* Ta2Ni5 (Ibam, orthorhombic): r²SCAN mean atomic volume 12.4 Å3/atom
* Ti3Nb3Ir2 (R32, rhombohedral): r²SCAN average DOS within approximately ±0.4 eV of the Fermi level 0.803 states/eV per atom
* TiCu2Al (P63/mmc, hexagonal): GGA-PBEsol average DOS within approximately ±0.2 eV of the Fermi level 0.432 states/eV per atom, G_VRH 79.27 GPa, Hill Young's modulus E_H 201.0 GPa, second-order elastic constant C11 259.0 GPa, second-order elastic constant C12 103.0 GPa, second-order elastic constant C13 73.18 GPa
* Au5Cu3 (Cmmm), Ni substituting for Au (site 1 of 3), 1 in 20: optB88-vdW average DOS within approximately ±0.4 eV of the Fermi level 0.319 states/eV per atom
* Y6ZnSe5 (C2/m, monoclinic): r²SCAN a 7.104 Å, b-axis length 12.28 Å, lattice constant c 7.089 Å
* Pb4SnSe2Te3 (Cm), (010) surface, 4.4 Å film: r²SCAN calculated bandgap energy 1.52 eV
* cooperite (platinum monosulfide), Mo_Pt defect, 1 out of 16: PET-OMat-S (machine-learned potential) substitution energy 1.55 eV
* Sc4N2Te3 (Pnma), Y substituting for Sc (9-fold site), 1 in 16: r²SCAN calculated largest eigenvalue gap in the neighborhood of the Fermi level 1.347 eV, calculated HOMO-LUMO gap 1.347 eV
* CuCl4 (C2/m, monoclinic): HSE06+D3(BJ) calculated bandgap energy 2.49 eV
* YBiO3 (0001) surface (R-3, rhombohedral), 9.8 Å thin film: MS0 ionization potential (IP) 6.31 eV
* BaAg2GeS4 (010) surface (I222, orthorhombic), 10.3 Å thin film: r²SCAN ionization potential (IP) 5.38 eV
* Ni7Cu2 (P-62m, hexagonal), neutral V_Ni defect (12-fold site), 27-atom supercell, Cu-rich conditions: GGA-PBEsol formation energy E_f 1.40 eV